With HSE, we obtain for zirconium molybdenum tin sulfide (ZrMo2SnS8) in P2/m, no. 10 (under an applied pressure of 4 GPa) a theoretical band gap of 0.00 eV.

Calculations on ordered In0.5Al0.5Ag3 in P4/mmm, no. 123 with HSE12s yield a theoretical band gap of 0.00 eV.

Calculations on silver zinc gallium sulfide (Ag2ZnGa2S5) in Cm, no. 8 (-1.5% (001) biaxial strain) with HSE yield a theoretical band gap of 1.74 eV.

Calculations on Al4Zr2C5 in R-3m (+1.5% uniaxial strain along [1-100]) with GGA-PBEsol yield a theoretical band gap of 0.00 eV.

With HSEsol, we obtain for neon in P63/mmc, no. 194 a theoretical band gap of 14.82 eV. Experimentally, Ne (solid, Fm-3m) has a band gap of 21.6 eV.

Calculations on strontium copper oxide (SrCu2O2) in I41/amd, no. 141 (+2% (100) biaxial strain) with HSE yield a theoretical band gap of 3.23 eV. When unstrained SrCu2O2 (I41/amd) is measured, the band gap is 3.3 eV (298 K).

Calculations on cadmium mercury zinc telluride (CdHg2ZnTe4) in R3m, no. 160 with HSE yield a theoretical band gap of 0.68 eV.

Calculations on intermetallic Co2Ag3Cu3 in Amm2, no. 38 with SCAN+rVV10 yield a theoretical band gap of 0.00 eV.

With PBEsol+DMFT, we obtain for HfNi2Si2 in I4/mmm a theoretical band gap of 0.00 eV.

With HISS, we obtain for β-UCdO4 (+2.4% uniaxial deformation along [001]) a theoretical band gap of 4.59 eV.

With OFR2, we obtain for CsCl-type IrAl (+1.5% uniaxial deformation along [001]) a theoretical band gap of 0.00 eV.

With vdW-DF2, we obtain for BiSb3As4Te4 in Cm, no. 8 (fixed BiSb3As4Se4 cell) a theoretical band gap of 0.00 eV.